DFT results

At the PBEsol level, ordered InP$_{0.2}$Sb$_{0.8}$ (space group R3m) (remark: without LO-TO splitting) shows a top optical phonon of 290 cm-1.
At the PBEsol level, Cu3PS4 (space group Pmn21) (-0.8% biaxial strain in the (001) plane) (remark: without LO-TO splitting) shows a top optical phonon of 498 cm-1. In the lab, unstrained Cu3PS4 (Pmn21) shows a highest zone-centre phonon of 539 cm⁻¹ (298 K, A' mode, IR and Raman).
At the r2SCAN+D3(BJ) level, magnesium telluride (space group R$\bar{3}$m) (-0.5% biaxial strain parallel to (0001)) shows an energy relative to the unstrained cell of 0.442 meV/atom and a mean in-plane stress, positive in tension of -0.433 GPa.
At the PBEsol level, the yttrium silver sulfide YAgS$_2$ (space group P$\bar{4}$2$_1$m) shows a hole mass (harmonic mean over directions) of 0.627 m_e, a shear modulus (Hill average) of 32.88 GPa, a Young's modulus (Hill average) of 85.42 GPa, an elastic constant C11 of 112.5 GPa and an elastic constant C12 of 58.08 GPa.
At the r2SCAN level, Cd2Zn2S3Te (space group Amm2) (at 4 GPa) shows a lowest optical phonon at the zone centre (negative if imaginary) of 24.39 cm⁻¹.
At the PBEsol level, Hg$_7$Se$_6$Te (space group R3m) shows a shear modulus (Hill average) of 14.00 GPa, a Young's modulus (Hill average) of 38.39 GPa, an elastic constant C11 of 73.47 GPa, an elastic constant C12 of 40.16 GPa, an elastic constant C13 of 35.20 GPa and an elastic constant C33 of 79.17 GPa.
According to TPSS, NbBa$_2$S$_2$Se$_2$ (space group I4/mmm) has a density of states within about 0.2 eV of the Fermi level of 0.549 states/eV per atom.
According to PBEsol, the lithium nickel telluride LiNiTe$_2$ (space group R$\bar{3}$m) has a theoretical band gap of 0.00 eV.
According to PBEsol, VZrSi$_2$O$_7$ (space group C2) (remark: doubtful) has a hole mass (harmonic mean over directions) of 6.258 m_e.
At the HSEsol level, ordered AlP$_{0.25}$As$_{0.25}$Sb$_{0.5}$ (space group P3m1) shows a theoretical band gap of 0.99 eV.
According to HSE06+BSE, Ca$_2$BaSiO$_5$ (space group P$\bar{4}$2m) has a refractive index at 589 nm with excitons of 1.885.
According to r2SCAN, the rubidium magnesium bismuth bromide RbMgBiBr$_6$ (space group P312) (remark: doubtful) has a hole mass (harmonic mean over directions) of 7.810 m_e.
According to HSE06, the barium lead hafnium oxide BaPbHf$_2$O$_6$ (space group Cm) has an energy of formation of -2.93 eV/atom.
At the HSE06 level, Ta4WMoCu2 (space group Amm2) (remark: doubtful: it includes the strain energy of another functional's geometry) shows an energy of formation of 0.03 eV/atom.
According to WC, the Nb-W-Mo compound NbW$_2$Mo$_9$ (space group Immm) has a density of states within about 0.4 eV of the Fermi level of 0.590 states/eV per atom.
According to MGGAC, ordered Cs$_{0.5}$K$_{0.5}$HI$_2$ (space group I422) (at 1 gigapascals) has a theoretical band gap of 4.49 eV.